Computed values

Within HSE06, triclinic MnBr₂F₈ in P1̄ is found to have a calculated E_g of 2.00 eV.

Within HSE06, rhombohedral Ho₃YIn₄Te₈ in R3̄m (remark: 4f levels left out) is found to have a calculated E_g of 0.18 eV.

monoclinic vanadium ferrite in C2/m was studied in HSE06, where its calculated E_g equals 1.46 eV.

Within HSE06, orthorhombic Cs₂AgClF₈ in Immm is found to have a calculated E_g of 3.39 eV.